HZO (Pc), Fe substitutional on Hf, polar orthorhombic phase, Hf and Zr in alternate (001) planes, charge 0, spin 3, about C1 symmetry, nucleus: O with 1 Fe at 2.07 Å, 1 Hf at 2.11 Å and 2 Zr at 2.13 to 2.25 Å, 2.07 Å from the atom with the most spin | HSE06 hybrid DFT (remark: a lower, rearranged state exists) | p-projected spin magnetization within the atom's PAW sphere 0.086 electrons